[r²SCAN ΔSCF on r²SCAN+rVV10 geometries] bare β-Ga2O3(010), Zn atom (in C2H5Zn; bonded to C, and to 2 O and Ga of the surface) of reacted ZnEt2 (split into C2H5Zn (on Ga and O) and C2H5 (on Ga)), coverage 0.73 per nm² (remark: not checked against measurements; the surface is metastable, as it has a lower form; other products may be lower): core-level Zn 2p3/2 binding-energy shift (relative to Zn bonded to 2 C in gaseous ZnEt2) = 0.22 eV, initial-state part of the Zn 2p3/2 shift (relative to Zn bonded to 2 C in gaseous ZnEt2) = 1.39 eV, final-state (screening) part of the Zn 2p3/2 shift (relative to Zn bonded to 2 C in gaseous ZnEt2) = -1.17 eV
[PBEsol ΔSCF on r²SCAN+rVV10 geometries] (0001)-oriented wurtzite-phase ZnO, surface-hydroxylated to 5.6 bridging OH groups/nm², surface Zn atom (bonded to 4 O; 1.3 Å below the adsorbate-free surface's top heavy atom; one of 2 alike) beside intact adsorbed H2O, coverage 0.92 per nm² (remark: the slab has an unscreened polarization field; the slab's own field lowers the top's lines by roughly 0.2 eV against the substrate's; a bond of the surface opens): core-level Zn 2p3/2 binding-energy shift (relative to the substrate's own line) = 0.37 eV
[r²SCAN ΔSCF on r²SCAN+rVV10 geometries] OH/NH-terminated β-Si3N4(0001) with 6.0 OH nm⁻² and 6.0 NH nm⁻², Zn atom (in C2H5Zn; bonded to C, and to O of the surface) of the adsorbed product of the step O-H* + ZnEt2 → O-ZnEt* + C2H6, coverage 0.67 per nm² (remark: not checked against measurements; the surface is metastable, as it has a lower form; the product may have lower forms): core-level Zn 2p3/2 binding-energy shift (relative to Zn bonded to 2 C in gaseous ZnEt2) = 0.13 eV, initial-state part of the Zn 2p3/2 shift (relative to Zn bonded to 2 C in gaseous ZnEt2) = 0.98 eV, final-state (screening) part of the Zn 2p3/2 shift (relative to Zn bonded to 2 C in gaseous ZnEt2) = -0.85 eV